PET-OMat-S (machine-learned potential) run on hexagonal MnSn [P6/mmm] (remark: without LO-TO splitting) finished: highest-frequency Γ mode without LO–TO splitting = 250 cm-1
optB88-vdW run on cubic VCu3 [Pm-3m] (remark: without LO-TO splitting) finished: highest-frequency Γ mode without LO–TO splitting = 238 cm-1
PET-OMat-S (machine-learned potential) run on L12 Mn3Pt [Pm-3m], -1.2% uniaxial strain along [110] (remark: doubtful: the cells may differ in a second way, such as a distortion that only some of them made, so their differences needn't come from the stated change; without LO-TO splitting) finished: highest-frequency Γ mode without LO–TO splitting = 237 cm-1
PET-MAD-S 1.6+D3(BJ) (machine-learned potential) run on Rb5AuI4 [I4/mmm] (remark: without LO-TO splitting) finished: highest-frequency Γ mode without LO–TO splitting = 98 cm-1
SevenNet-0 (machine-learned potential) run on CdZn3Se3Te [P3m1], -0.75% uniaxial strain along [11-20] (remark: without LO-TO splitting) finished: highest-frequency Γ mode without LO–TO splitting = 204 cm-1
MACE-MPA-0 (machine-learned potential) run on Zr2NiGe [P21/m] (remark: without LO-TO splitting) finished: highest-frequency Γ mode without LO–TO splitting = 214 cm-1
PET-MAD-S 1.6 (machine-learned potential) run on cubic ScCu4Cd [F-43m], +2.4% biaxial strain in (110), no Poisson relaxation (remark: without LO-TO splitting) finished: highest-frequency Γ mode without LO–TO splitting = 279 cm-1
r²SCAN run on GeSiC2 [R3m], -1% uniaxial strain along [0001] (remark: without LO-TO splitting) finished: highest-frequency Γ mode without LO–TO splitting = 918 cm-1
PET-OMat-S (machine-learned potential) run on cubic W3Rh [Fm-3m] (remark: without LO-TO splitting) finished: highest-frequency Γ mode without LO–TO splitting = 169 cm-1
GGA-PBEsol run on NaBaTi2O6 [P4/mmm] (remark: without LO-TO splitting) finished: highest-frequency Γ mode without LO–TO splitting = 713 cm-1
GGA-PBEsol run on orthorhombic InGa6As5Sb2 [Imm2], biaxially strained by -2% in the (001) plane (remark: without LO-TO splitting) finished: highest-frequency Γ mode without LO–TO splitting = 267 cm-1
PET-MAD-S 1.6 (machine-learned potential) run on hexagonal ordered LaTe0.5S0.5 [P63/mmc] (remark: without LO-TO splitting) finished: highest-frequency Γ mode without LO–TO splitting = 234 cm-1
r²SCAN run on NbCo3Al2 [P4/mmm], at 20 GPa (remark: without LO-TO splitting) finished: highest-frequency Γ mode without LO–TO splitting = 451 cm-1
HSE run on AlB2-type ScZn2, biaxially strained by -3% in the (0001) plane (remark: without LO-TO splitting) finished: highest-frequency Γ mode without LO–TO splitting = 247 cm-1
PET-MAD-S 1.6 (machine-learned potential) run on trigonal In4NP2As [P3m1] (remark: without LO-TO splitting) finished: highest-frequency Γ mode without LO–TO splitting = 521 cm-1
SevenNet-0 (machine-learned potential) run on tetragonal NbRh3Ge2 [P4/mmm] (remark: without LO-TO splitting) finished: highest-frequency Γ mode without LO–TO splitting = 185 cm-1